Simulation summary

crystal & case & method & remark & result \\
\hline
otherwise H-covered Ge(001)-2×1 & reaction SiH2CH3* + H* → SiH2* + CH4(g) (elimination from an adsorbed fragment; the group's CH3 leaves with the other site's H) at the two atoms of one dimer (Ge-SiH2CH3 and Ge-H), 2.56 nm² cell & HSE06-D3(BJ)//r2SCAN+rVV10 & not checked against measurements; the path's product lies well above the lowest & energy change of reaction, final state = separated products 1.58 eV; reaction energy to the adsorbed products, before desorption 1.44 eV; product desorption energy 0.15 eV \\
the reaction O2* → 2 O* on Ru(0001) precovered with 5.9 Cl per nm² & 1.02 nm² cell & optB88-vdW//rev-vdW-DF2 & not checked against measurements & ΔE of reaction with adsorbates at infinite separation -3.34 eV \\
reaction Ru(cyclo[CCHCHCHCHCH])(chd)* → Ru(chd)* + cyclo[CCHCHCHCHCH]* on Al/Ru-terminated RuAl(110) & chd: 1,3-cyclohexadiene & RPBE//rev-vdW-DF2 & this method puts whole depositions too far uphill; an adsorbate's ring lies on the surface, and has nearly left its metal & ΔE of reaction with adsorbates at infinite separation 0.32 eV \\
CH$_{3}$OH* → CH$_{2}$OH* + H* on Mo(321) already carrying 3.6 × 10¹⁴ N(CH$_{3}$)$_{2}$/cm² & slab area 1.11 × 10⁻¹⁴ cm² per cell & RPBE//rev-vdW-DF2 & not checked against measurements & ΔE of reaction with adsorbates at infinite separation 0.02 eV \\
Ir(acac)(CO)* → Ir(acac)* + CO* on the Ir(100) surface & acac: acetylacetonate & r2SCAN+rVV10//rev-vdW-DF2 & this method puts whole depositions too far uphill & ΔE of reaction with adsorbates at infinite separation -0.22 eV \\